According to r²SCAN + Boltzmann transport with a constant mean free path, Ba₅Pb₃ (I4/mcm, #140) (r2SCAN-optimized geometry) (remark: not checked against measurements; the structure isn't fully relaxed; its Fermi surface is small, so slight doping could change this greatly) has a transverse Lorentz-force magnetoresistance Δρ/ρ (mean over three axes, B × MFP = 100 T nm) of 1.8 %, a transverse Lorentz-force magnetoresistance Δρ/ρ (mean over three axes, B × MFP = 1000 T nm) of 95 %, a three-axis-averaged longitudinal orbital magnetoresistance at Bλ = 100 T·nm of 0.15 % and a three-axis-averaged longitudinal orbital magnetoresistance at Bλ = 1000 T·nm of 2.2 %. At the dielectric-dependent range-separated hybrid r²SCAN level, the In adatom defect in free-standing monolayer InSe (remark: a shallow level, mostly set by the cell's size; depends on the cell's size; such values missed their lab check) shows a charge-state transition level (+1/0) referenced to the VBM of 2.44 eV, a charge-state transition level (+1/0) under the CBM of 0.74 eV and a defect level ε(+1/0) with respect to the vacuum level of -4.51 eV. According to RPBE//rev-vdW-DF2, Al(CH₃CH(CH₂)CH₃)Cl₂ adsorbate on Al₃Ti(110) with Al termination (remark: the same calculation in rev-vdW-DF2 missed its lab check on binding energies) has a ΔG of adsorption at 200 °C and a pressure of 10 Pa, harmonic adsorbate model of 0.62 eV, a ΔG of adsorption at 300 °C and a pressure of 10 Pa, harmonic adsorbate model of 0.90 eV and a ΔG of adsorption at 400 °C and a pressure of 10 Pa, harmonic adsorbate model of 1.18 eV. According to hybrid DFT (HSE06), K_Ga in wurtzite GaN (P6₃mc, #186) has a nearest-neighbor K-N distance (charge state -2) of 2.36 angstrom and a potassium displacement from the lattice site in the -2 charge state of 0.24 angstrom. At the DD-PBE0 level, chlorine substituting for oxygen in amorphous InGaZnO₄ with a low density of 5.53 g/cm³ (in place of an O atom that was bonded to Ga at 1.81 and 1.90 Å and In at 2.14 Å, Fermi level at the bottom of the conduction band, with 1/2 Cl₂ and 1/2 O₂ as references) (remark: a learned potential made the glass; not checked against measurements; one site in one model; the ion has left its site, so it's more like an interstitial near a neutral vacancy) shows an energy required to form the defect in charge state -1 of 2.04 eV. At the DFT (r2SCAN) level, an In atom (bonded to 5 O; 3.26 Å from the defect) at interstitial H (charge +1; as a hydroxyl; nearest metals Zn at 2.6 Å, In at 2.7 Å, Zn at 2.8 Å, In at 2.9 Å and In at 3.2 Å) in amorphous In-Zn oxide (In:Zn = 5:1) (remark: not checked against measurements; a learned potential made the glass; without the cell's charged background, about 0.2 eV higher per unit of positive charge; with the core hole its sign may differ) shows an In 1s BE shift (initial state only) vs. mean In BE of the defect-free film of 0.21 eV and an initial-state indium 1s core-electron binding energy minus that of the same atom without the defect of 0.04 eV. At the TASK level, C40 VSi₂ (P6₂22, #180) (remark: not checked against measurements) shows a Sharvin conductance per unit area through the (0001) plane of 0.384 ×10¹⁵ S/m², a Sharvin conductance per unit area through the (10-10) plane of 0.384 ×10¹⁵ S/m², a Sharvin conductance per unit area through the (11-20) plane of 0.388 ×10¹⁵ S/m², a Sharvin conductance per unit area through the (10-11) plane of 0.417 ×10¹⁵ S/m² and an orientation-averaged ballistic conductance per unit area of 0.407 ×10¹⁵ S/m². According to r²SCAN+rVV10, the reaction MeSO3H → CH3O3S* + H* (by C-H scission; MeSO3H = methanesulfonic acid) on bare Cu(111) (0.88 nm² cell) has a qB(reacting Cu, TS) from Bader charge analysis of 0.17 e, a qB(reacting C, TS) from Bader charge analysis of -0.34 e and a qB(reacting H, TS) from Bader charge analysis of -0.08 e. At the DD-PBE0 on HSE06 geometries level, the F_O–Al_Si complex in quartz (SiO₂) (P3₂21, #154) (charge +1, spin 1/2, about C1 symmetry, nucleus: O with 1 Si at 1.65 Å and 1 Al at 1.72 Å, with the most spin) (remark: HSE06, which gave the structure, may spread the hole too far; the sign means little, as η is near 1) shows a ¹⁷O quadrupolar coupling constant CQ of 9.08 MHz. At the hybrid DFT (HSE06) level, near-interface oxygen vacancy in a-HfO₂/a-InGa₃Zn₂O₈ (distance to interface 2 = 5.5 Å, in a-HfO₂, Hf coordination number 4, EF − E_VBM(a-InGa₃Zn₂O₈) = 0, μ from the O₂ molecule) (remark: one site in one model; not checked against measurements) shows a formation energy of the +1 charge state of 2.45 eV and a formation energy of the 0 charge state of 6.13 eV. According to B3LYP-D4/C-PCM with no outer waters, [Ni(C₅H₁₀NO₂S)(H₂O)₃]+ (solvent: water) (octahedral, triplet, ligand bound by 1 amine N, 1 carboxyl O and 1 thioether S; ligand, in any protonation state: L-methioninate) has a Ni–O_carboxyl bond distance of 2.050 angstrom, a bond distance between the nickel centre and the ligand's amine N atom of 2.060 angstrom, a bond length from Ni to the ligand's thioether S of 2.448 Å, a r_min(Ni–O_water) of 2.115 angstrom and a longest Ni–OH2 bond length of 2.150 angstrom. At the r²SCAN+rVV10 level, the band of the O-H stretch of hydrogen-bonded OH bonded to two Hf (the highest in wavenumber of 3 such; one mode per cell) at the reacting site after the step (O)2HfCl2* + H2O → (O)2HfCl(OH)* + HCl (earlier: HfCl4 binds at O-H and loses Cl as HCl, then the grafted group loses Cl as HCl to another O-H) on hydroxylated monoclinic HfO2(-111), with 2.3 terminal OH and 2.3 bridging OH per nm² (1.3 nm² cell) (remark: such values missed their lab check in r2SCAN+rVV10; the product may have lower forms; rough for a hydrogen-bonded group) shows a band position with Morse anharmonic correction of 3435 cm⁻¹. At the r²SCAN+rVV10 level, the reaction Ge2H6(g) + H* → GeH3* + GeH4(g) (exchange with a surface group; the molecule's Ge atom gives one of its own H atoms to the leaving group, and takes the surface's) at a surface Si atom on hydrogen-passivated silicon (001) 2×1 surface at −1.5% strain parallel to the surface (lateral cell area of 2.29 nm²) shows a ZPE(TS) − ZPE(adsorbed state) of -0.09 eV, a zero-point energy correction to the transition-state energy relative to the separated reactants of -0.05 eV, a ZPE contribution to the adsorption energy of the precursor state before reaction of 0.03 eV and a zero-point vibrational contribution to the energy of reaction, from isolated reactants to isolated products of -0.02 eV. According to RPBE//r²SCAN+rVV10, the reaction C2H4(g) → C2H4* (addition to dangling bonds; one C atom bonds to the bare site) at a bare Si atom at a step's edge on stepped (000-1) surface of 4H-SiC (bilayer step height), all other surface sites capped by H (co-adsorbed H on an adjacent Si, slab supercell with 2.62 nm² surface area per side) (remark: not checked against measurements) has a reaction energy from separated reactants to product of -0.21 eV. According to DFT (r2SCAN), (111) cleavage with Al replacing Rh atoms at the fracture plane in Rh (Fm-3m, #225) (1 Al per 4 primitive in-plane unit cells (planar density 4.0 × 10¹⁴ cm⁻²), electrically neutral cell, fracture plane between layers initially 2.19 Å apart) has a rigid separation energy in the large-separation limit of 4.560 J/m2. At the DFT (PBEsol) level, Zn/Zr co-substituted wurtzite AlN with cation-site fractions of 16.7% Zn and 16.7% Zr ((0001) film, +2% biaxial strain, one Al₃₂Zn₈Zr₈N₄₈ SQS) (remark: not checked against measurements) shows an a-axis lattice constant of 3.290 angstrom and a cell parameter c of 4.948 angstrom. At the scalar-relativistic r²SCAN level, an isolated pair of neutral Nb and La atoms (lowest electronic state found) shows a HOMO energy at 0.35 Å of -3.65 eV, a HOMO energy at 0.4 Å of -4.35 eV, a HOMO energy at 0.45 Å of -3.75 eV, a HOMO energy at 0.5 Å of -4.54 eV, a HOMO energy at 0.6 Å of -3.09 eV and a HOMO energy at 0.7 Å of -3.77 eV. According to DFT (r2SCAN), La on B's site in cubic BAs (F-43m) (neutral, La relaxed off the site) (remark: rough, as an atom is too loosely held to be harmonic; its structure depends on the supercell's size) has a La–As bond-stretching force constant k (3 closest As among the neighbours of La and of its original site) of 13.4 eV/Å², a La–B bond-stretching force constant k (3 closest B among the neighbours of La and of its original site) of 2.7 eV/Å² and a La–As stretching force constant for the 4th nearest As among the neighbors of La and of its initial site of 5.6 eV/Å². At the DD-r²SCAN level, the Hᵢ–N_P complex in zinc blende InP (F-43m, #216) (minimum-energy configuration at every charge state) shows a minimum eigenvalue of the elastic dipole tensor P(q = +1), electron chemical potential at the VBM (positive for a defect that expands the host) of -4.8 eV, a middle principal elastic dipole moment at charge +1, Fermi level at VBM (sign convention: positive expands the crystal) of -4.8 eV and a P1 in the +1 charge state for EF = Ev (elastic dipole principal values ordered P1 ≥ P2 ≥ P3, positive for dilatation of the crystal) of 3.3 eV. At the transition-state theory on optB88-vdW//r²SCAN+rVV10 (no better than guessing on published processes) level, the initial uptake of MoCl5 after the inhibitor trimethoxy(propyl)silane (100 Pa; a layer with a one-molecule gap in each cell wherever it stays) on bare TiN(100) versus amorphous SiO₂ with 4.1 OH per nm² (P_prec = 10 Pa) (remark: r2SCAN+rVV10 missed its lab check on sticking probabilities; first steps on ideal surfaces, not a film's selectivity; one patch of a glass that a learned potential made; the slab has a lower form; this approach missed its lab check on selectivity; uptake on SiO2 may be too low; uptake on TiN(100) may be too high) shows a decimal log of the ratio of uptake rates on TiN(100) and on SiO₂ at 250 °C of 2.3, a decimal log of the ratio of uptake rates on TiN(100) and on SiO₂ at 400 °C of 2.9 and a decimal log of the ratio of uptake rates on TiN(100) and on SiO₂ at 550 °C of 1.0. According to transition-state theory on r²SCAN+rVV10, the reaction RuO4 → RuO3* + O* on bare tetragonal W2N(001), of the β-Mo2N type (surface cell area 1.46 nm², p = 10 Pa) (remark: this method missed its lab check on sticking probabilities; a higher saddle may lie on the way; a structure isn't fully relaxed; other bonds change too; the product is barely a minimum; the saddle may be that of another motion; the slab has a lower form) has a log10 of the backward rate constant (s⁻¹) at 250 °C of 12.4. According to HSE06-D3(BJ) on r²SCAN+rVV10 geometries, one Ar atom on free-standing monolayer 1H-MoS2 with O in place of one S of the upper face (remark: r2SCAN+rVV10 missed its lab check on the few such cases measured) has an adsorption energy (in its physisorption well on the upper side, negative if bound) of -0.176 eV. According to HSE06 on r²SCAN geometries, an In atom (neighbours O at 2.12, 2.15, 2.21, 2.22, 2.27 and 2.27 Å; nearest metal Ga at 2.99 Å; 4.83 Å from the defect) at an O vacancy (charge +1; the missing O was bonded to 2 Ga and 1 Zn; nearest metals Ga at 1.6 Å, Zn at 2.6 Å, Ga at 2.7 Å, Ga at 2.9 Å and Ga at 3.1 Å) in a-In–Ga–Zn–O with cation ratio In:Ga:Zn = 1:2:1 (remark: a learned potential made the glass; this form is never the stable one in HSE06) has an atomic s spin population ρs in the PAW sphere of 0.002 electrons, a p-electron spin moment of the atom within its PAW sphere of 0.001 electrons and a net spin of d character in the atom's projector augmented-wave sphere of 0.001 electrons. According to DFT (r2SCAN), O at the Ir/α-Al₂O₃ coincidence phase boundary, (111) plane of Ir against the Al-terminated (0001) plane of α-Al₂O₃ (most stable interstitial site, 0.77 nm² per solute atom, 3:1 coincidence of surface unit cells, 30° in-plane rotation, strain in Al₂O₃ of -1.1% and -1.1%) (remark: not checked against measurements; an idealized interface, with no sites tried inside the Al2O3; the cell's two interfaces act on each other across the thin layer) has a segregation energy ΔE_seg from a bulk Ir substitutional site (negative if bound) of -1.75 eV. According to DFT (r2SCAN), the C54 TiSi2(001) / about 10 Å of melt-quenched TaN / C54 TiSi2(001) junction (the lowest in energy of 3 small samples, listed from the bottom up, close-packed rows parallel, with a the shortest axis and c the longest) (remark: this method missed its lab check; a learned potential made the glass; it has moments that may be an artifact) has a W_sep,rigid at the weakest cut of 3.71 J/m2, a rigid work of separation (between the lower TiSi2 and the TaN) of 4.25 J/m² and a rigid work of separation (between the TaN and the upper TiSi2) of 4.20 J/m². According to HSE06 on r²SCAN geometries, C on Ga's site at the perfect screw dislocation in GaAs (F-43m) (Burgers vector 1/2⟨110⟩, line along ⟨110⟩, core structure: glide set, reconstructed with a double period, one defect per 16.0 Å of line) (remark: not checked against measurements) has an equilibrium charge state q at the dislocation core for EF = E_VBM + Eg/2 of 1 e, a lowest-formation-energy charge state in the bulk crystal, EF at midgap of 1 e, a +1/-1 charge-state transition energy at the dislocation core, referenced to the bulk valence band edge of 0.72 eV, a +1/0 charge-state transition energy in the bulk crystal, away from the dislocation, referenced to the bulk valence band edge of 1.20 eV and a 0/-1 charge-state transition energy in the bulk crystal, away from the dislocation, referenced to the bulk valence band edge of 1.21 eV. According to HSE06 (partly with r²SCAN force constants) + T-matrix and Boltzmann transport, Zn_Sn in rutile SnO₂ (q = -2, defect density 1×10²⁰ cm⁻³, without phonon-carrier scattering) (remark: the same calculation in r2SCAN missed its lab check on dopants that give free carriers; the defect's scattering is probably a little low; the change in the bonds probably reaches beyond the atoms calculated) has a mean phonon relaxation rate due to defect scattering at 1.5 THz of 0.81 ns⁻¹, a mean phonon relaxation rate due to defect scattering at 2 THz of 2.5 ns⁻¹, a mean phonon relaxation rate due to defect scattering at 3 THz of 16 ns⁻¹, a mean phonon relaxation rate due to defect scattering at 4 THz of 36 ns⁻¹, a mean phonon relaxation rate due to defect scattering at 6 THz of 59 ns⁻¹ and a mean phonon relaxation rate due to defect scattering at 8 THz of 84 ns⁻¹. According to DFT (r2SCAN), Al vacancy in OsAl (Pm-3m) (remark: not checked against measurements; its lowest form is Os vacancy plus Os on Al's site; uses lower magnetic states in which it wasn't relaxed) has a complex binding energy for Os vacancy and Os on Al's site (positive = bound) of 0.33 eV. At the r²SCAN + T-matrix and Boltzmann transport level, Ni_Zn in wurtzite ZnO (P6₃mc, #186) (charge state +1, 3 unpaired electrons, free-carrier scattering neglected, defect concentration 1 × 10²⁰ cm⁻³) (remark: this method missed its lab check on dopants that give free carriers; the defect's scattering is probably a little low; leaves out scattering by the defect's spin or reorientation) shows an in-plane (⊥ c) lattice thermal conductivity at 300 K of 42.9 W/mK and a c-axis lattice thermal conductivity κL at 300 K of 47.1 W/mK. At the PBE0-D3(BJ) level, gaseous SiMe3(OCH2CF3) shows a coordination bond length Si-C, central atom to ligand of 1.862 angstrom, a coordination bond length Si-O, central atom to ligand of 1.670 angstrom, a q_IAO of the central Si of 1.39 e and a QTAIM atomic charge q(Si) at the central atom of 2.96 e. At the LAK on r²SCAN geometries level, an O atom (bonded to 3 In and 1 Zn at 2.04 to 2.41 Å) in a-In–Ga–Zn–O with cation ratio In:Ga:Zn = 10:1:1 (non-defective cell, melt-quench realization 3) (remark: such values missed their lab check; a learned potential made the glass) shows an electric quadrupole coupling constant C_Q of the O-17 nucleus of -1.39 MHz. At the r²SCAN-D4//ωB97X-D3(BJ) level, the gas-phase dissociative ionization e⁻ + RhCp(thf) → RhCp + THF⁺ + 2 e⁻ (thf: tetrahydrofuran) (remark: not checked against measurements) shows a thermochemical onset at 0 K of 9.82 eV.